surface reaction SiF2_ads → SiF_ads + F_ads on Mo(110) with 10.7 × 10¹⁴ cm⁻² of preadsorbed O, simulation cell of 1.12 nm² in the surface plane | r2SCAN+rVV10//rev-vdW-DF2 (remark: the same calculation in rev-vdW-DF2 missed its lab check on clean surfaces' barriers; the layer has a lower arrangement that the search missed; the layer rearranges into a higher form than its reference, and a lower one may exist; any barrier to entering the layer is left out) | ETS relative to the gas-phase reactant -1.38 eV
the reaction Ru(PhEt)(chd)* → Ru(cyclo[CH2CHCHCHCHCH])(PhEt)* + H* on Ru(0001) precovered with 7.5 NH per nm², 1.59 nm² cell, PhEt: ethylbenzene, chd: 1,3-cyclohexadiene | rev-vdW-DF2 (remark: this method missed its lab check on clean surfaces' barriers; any barrier to entering the layer is left out) | ETS relative to the gas-phase reactant -0.17 eV